DFT results

a-HfO$_{2}$/a-Al$_{2}$O$_{3}$ interface with a nearby oxygen vacancy (a-Al$_{2}$O$_{3}$ side, 3.0 Å from interface 1, site with 3 Al nearest neighbors) was studied in HSE06 (remark: one site in one model), where its total spin magnetic moment (q = +1) equals 1 Bohr magnetons, its nearest Al–Al spacing across the vacancy for q = +1 equals 3.27 angstrom and its peak single-atom spin from Hirshfeld population analysis, on Al, in the +1 charge state equals 0.47 Bohr magnetons. the dissociation step *CHCHCCHCO → *CHCHCCH + *CO on the (100) facet of Ir was studied in RPBE//rev-vdW-DF2 (remark: not checked against measurements), where its reaction energy relative to isolated adsorbed species, without coadsorbate interactions equals -1.15 eV. Within r2SCAN+rVV10, the reaction O-WF5* + H2Se → O-WF4(SeH)* + HF (co-reactant's ligand exchange; following O-H* + WF6 → O-WF5* + HF; the grafted W is bonded to one O of the surface) on OH-terminated α-cristobalite SiO$_{2}$(101) with 4.9 OH nm⁻² as single silanols (A$_{cell}$ = 1.63 nm²) (remark: charges from the smooth valence density) is found to have a net charge on the reacting O atom from Bader analysis of the transition state of -1.45 e, a net charge on the reacting W atom from Bader analysis of the transition state of 3.15 e, a net charge on the reacting F atom from Bader analysis of the transition state of -0.74 e and a net charge on the reacting Se atom from Bader analysis of the transition state of -0.22 e. A Ge$_{Hf}$ center in ordered Hf$_{0.5}$Zr$_{0.5}$O$_{2}$ (space group Pc, monoclinic) (total magnetic moment 0 μB for q = 0 and 1 μB for q = -1) was studied in r²SCAN (remark: one charge is never the lowest (negative U); one vibration describes it poorly; the host also self-traps holes; such barriers missed their lab check, and real ones can be far lower), where its classical barrier for hole capture at charge state -1 (configuration-coordinate diagram) equals 1.29 eV. Within r²SCAN, a freestanding (111) thin film (t = 0.76 nm) of CoSi (space group P2$_{1}$3, cubic) (N-covered top face (3 atoms per nm², ordered), Co termination cut 0.71 Å above the next Si layer, opposite face unlike it, 12 atomic planes) (remark: magnetic here, unlike the bulk, perhaps spuriously; functionals differ widely on its moments) is found to have a Fermi-level DOS normalized per conductor atom of 0.325 states/(eV atom). The (H$_{i}$–Hf$_{La}$) defect complex in A-La$_{2}$O$_{3}$ (charge +2, C1 symmetry, local vibrational mode: the 2nd highest of 3 found about its light atoms, a bend or wag of H across its bond to O) was studied in RPBE at r2SCAN's lattice, where its mode frequency (harmonic) equals 1066 cm-1. An O atom (in C2H6InO3; bonded to C and O) of the adsorbed product of the step O-InMe2* + O3 → O-InMe(CH2-OOOH)* (earlier: InMe3 binds at O-H and loses Me as CH4) on hydroxyl-terminated bixbyite In$_{2}$O$_{3}$(111) with 3.4 bridging OH groups per square nanometer (coverage 0.56 × 10¹⁴ cm⁻²) was studied in PBEsol ΔSCF on r2SCAN+rVV10 geometries (remark: not checked against measurements; the product may have lower forms; less sure, as electrons probably drifted into a level that the hole pulls down), where its chemical shift ΔE$_{b}$ of the oxygen 1s binding energy relative to oxygen bonded to oxygen in O$_{3}$ vapour equals -3.97 eV. Within PBEsol on rescaled r2SCAN geometries, one N atom captured by the Ru monovacancy in TiRu (space group Pm$\bar{3}$m, cubic) (N neighboring 1 Ru and 4 Ti, vacancy creation included, reference states: N$_{2}$(g) for added N, elemental ruthenium for removed Ru) (remark: not checked against measurements) is found to have a heat of solution without zero-point correction of 0.61 eV and an E$_{sol}$ incl. r2SCAN ZPE of 0.64 eV.